Simulation summary

quartz (SiO$_2$) (space group P3$_2$21), (0001)-oriented surface, 5.5 Å film by DFT-PBE -> electron affinity (EA) 4.27 eV [expt.: SiO2 (amorphous): electron affinity 0.9 eV (300 K, approximate)]
GeSi$_2$ (space group C2/m) by DFT-PBE -> closest contact distance among atoms other than hydrogen 2.366 Å
Föppl-structure LiO, neutral Li-site vacancy (site 2 of 2), 32-atom cell by DFT (LDA) -> net spin magnetic moment per cell 1 Bohr magnetons, maximum site-projected spin moment 0.126 Bohr magnetons
NiSb2 (space group Pnnm), (010) surface, 15.7 Å film by DFT-r2SCAN -> mean NN distance 2.511 Å, slab thickness d between the centres of the outermost atoms 14.38 Å, minimum interatomic distance 2.462 Å
BaNi$_2$PAs (space group I4mm), (100)-oriented surface, 5.9 Å film by DFT (LDA) -> electronic density of states near the Fermi level (within about 0.2 eV) 0.644 states/eV per atom
rock-salt TiN (space group Fm-3m), (001) surface, 8.4 Å film by DFT-PBE (remark: doubtful: it includes the strain energy of another functional's geometry) -> E$_{surf}$ 1.23 J m-2
Al$_2$Ga$_2$Sb$_3$Bi (space group Pmm2) by DFT-PBEsol -> density 5.378 g/cc, mean NN distance 2.668 Å, a-axis lattice constant 4.381 Å, unit-cell parameter b 8.771 Å, cell length c 6.168 Å, mean bond length at the Ga site for 4-fold coordination 2.675 Å
Ba$_3$HfTi$_2$O$_9$ (space group Pmm2), Sr at the Ba position (site 1 of 2), 1 in 6 by r2SCAN+rVV10 -> energy of substitution 0.05 eV
monoclinic HfO$_2$ (space group P2$_1$/c), (010)-oriented surface, 10.4 Å film by HSE06@PBE -> electron affinity (EA) 1.58 eV [expt.: HfO2 (phase not stated): electron affinity 2.5 eV]
In$_2$SeS (space group P-6m2), Bi at the Se position, 1 in 8 by DFT (LDA) (remark: doubtful: it includes the strain energy of another functional's geometry) -> energy of substitution 2.01 eV
orthorhombic GeSe, 2D sheet, 3 layers by DFT (LDA) -> cleavage energy E$_{cl}$ 0.42 J m-2
CaV$_2$O$_6$ (space group C2/m), (110)-oriented surface, 10.4 Å film by DFT-PBE -> mean NN distance 1.767 Å, slab thickness d between the centres of the outermost atoms 9.412 Å, minimum interatomic distance 1.638 Å
RuNiAl$_2$ (space group P4/mmm), (110)-oriented surface, 4.2 Å film by DFT-PBE -> E$_{surf}$ 2.07 J m-2
Al$_5$P$_4$As (space group R3m), (11-20)-oriented surface, 7.9 Å film by LAK (remark: doubtful: it includes the strain energy of another functional's geometry) -> E$_{surf}$ 1.02 J m-2
BiSb$_3$Se$_2$Te$_4$ (space group P1) by PBE+D3(BJ) -> a-axis lattice constant 4.215 Å, unit-cell parameter b 7.309 Å, cell length c 10.10 Å
GeSc$_2$Se$_2$Te$_2$ (space group Imm2), (100)-oriented surface, 8.6 Å film by HSE03 -> calculated band-gap energy 0.94 eV